Simulation summary

MgAg₂SiTe₄ [I4̄2m, No. 121], (1 0 0) surface plane, d_slab = 15.7 Å / HSE06 / avg. NN distance r_NN: 2.599 Å / slab thickness between the outermost nuclei: 15.98 Å / smallest interatomic separation: 2.452 Å
Pt₃Pd₂Zn₄ [P3̄m1, No. 164], (112̄0) surface plane, d_slab = 4.3 Å / r²SCAN / avg. NN distance r_NN: 2.557 Å / slab thickness between the outermost nuclei: 2.384 Å / smallest interatomic separation: 2.536 Å
TiTaWAl [P4mm], (110) surface, 4.6 Å film / r²SCAN / avg. NN distance r_NN: 2.651 Å / slab thickness between the outermost nuclei: 2.955 Å / smallest interatomic separation: 2.582 Å
ScFeSi [P4/nmm, No. 129], (1 0 0) surface plane, d_slab = 7.8 Å / GGA-PBEsol / avg. NN distance r_NN: 2.362 Å / slab thickness between the outermost nuclei: 5.916 Å / smallest interatomic separation: 2.245 Å
SbSe₂ [R3̄m, No. 166], 2D sheet, 1L / r²SCAN+D3(BJ) / avg. NN distance r_NN: 2.768 Å / thickness between the outermost atoms: 3.321 Å / unit cell dimension a: 3.836 Å
ScHfCu [I4mm, No. 107], (1 1 0) surface plane, d_slab = 4.4 Å / r²SCAN / avg. NN distance r_NN: 2.566 Å / slab thickness between the outermost nuclei: 2.156 Å / smallest interatomic separation: 2.532 Å
Sr3SiO [Pnma], (100) surface, 7.1 Å film / HSE06 / avg. NN distance r_NN: 2.591 Å / slab thickness between the outermost nuclei: 6.077 Å / smallest interatomic separation: 2.390 Å
BaCaPt [P4/nmm, No. 129], (0 0 1) surface plane, d_slab = 16.1 Å / r²SCAN / avg. NN distance r_NN: 3.140 Å / slab thickness between the outermost nuclei: 14.31 Å / smallest interatomic separation: 2.925 Å
Sc₃RhPd₂Ga₃ [P6̄2m, No. 189], (101̄0) surface plane, d_slab = 12.6 Å / r²SCAN / avg. NN distance r_NN: 2.640 Å / slab thickness between the outermost nuclei: 10.81 Å / smallest interatomic separation: 2.590 Å
Sr₄RhAg₂ [C2/m, No. 12], (1 1 0) surface plane, d_slab = 13.2 Å / r²SCAN / avg. NN distance r_NN: 2.915 Å / slab thickness between the outermost nuclei: 12.14 Å / smallest interatomic separation: 2.831 Å
ZrInSeS [R3m, No. 160], (112̄0) surface plane, d_slab = 3.6 Å / r²SCAN / avg. NN distance r_NN: 2.652 Å / slab thickness between the outermost nuclei: 2.774 Å / smallest interatomic separation: 2.455 Å
ThCo₂P₂ [P4/nmm, No. 129], (1 0 0) surface plane, d_slab = 8.0 Å / GGA-PBEsol / avg. NN distance r_NN: 2.324 Å / slab thickness between the outermost nuclei: 6.379 Å / smallest interatomic separation: 2.173 Å